Calculated properties

crystal  space group  case  functional  remark  result
W2MoSi6  Immm  -  PBE  -  a-axis lattice constant 3.226 Å; b-axis length 7.869 Å; length of lattice vector c 9.679 Å
As2Pd2Sr  I4/mmm  -  PBE+rVV10L  doubtful: it includes the strain energy of another functional's geometry  formation enthalpy -0.76 eV atom⁻¹
ordered Rb0.5Li0.5F  C2/c  -  PBEsol  -  theoretical lowest direct bandgap 6.390 eV
CdPbSeTe  R3m  -  revPBE  -  theoretical band-gap energy 0.19 eV
(0001) Ge2V surface  P6222  6.6 Å thin film  PET-OMat-S (machine-learned potential)  -  specific surface energy 1.27 J/m²
(101) L10 GaMn surface  P4/mmm  13.1 Å thin film  PBE  -  total magnetic moment per atom 1.34 μ_B/atom
AlN  -  freestanding sheet  HSE06@PBE  -  ionization potential (IP) 6.22 eV
(100) MnNaP surface  P4/nmm  9.4 Å thin film  SevenNet-l3i5 (machine-learned potential)  -  specific surface energy 0.80 J/m²
ordered CsCd0.5Hg0.5F3  Fm-3m  neutral F vacancy defect, 30 atoms/cell  PBE  -  mean outward relaxation of the nearest neighbours around the defect -0.018 Å; maximum displacement of a host atom from its unrelaxed position 0.310 Å
ordered W0.5Mo0.5Te2  Pm  freestanding sheet, number of layers: 1  SevenNet-0 (machine-learned potential)  doubtful: it includes the strain energy of another functional's geometry  formation enthalpy -0.28 eV atom⁻¹
O5Pb2W  C2/m  -  r2SCAN  -  cell volume per atom 17.4 Å³/atom
MoZn7  Fm-3m  Ag replacing Zn (next to 12 Zn), 1 in every 28 substituted  PBEsol  -  density of electronic states g(E) within roughly 0.4 eV on either side of the Fermi level 0.263 states/eV per atom
ordered Cd0.75Hg0.25S  Pm  -  PBE+D3(BJ)  doubtful: it includes the strain energy of another functional's geometry  formation enthalpy -0.55 eV atom⁻¹
NbTe4  P4/mcc  -  PBE  -  max. Γ phonon freq. (computed cell) 219.5 cm-1
C  -  P at a substitutional site in a sheet, doped with 12.5% phosphorus  revTPSS  -  ionization potential (IP) 4.54 eV
(100) orthorhombic B2Ru surface  -  4.3 Å thin film  r2SCAN  -  mean nearest-neighbour distance 1.864 Å; vertical distance between the film's topmost and bottommost nuclei 2.691 Å; minimum atomic pair distance r_min 1.711 Å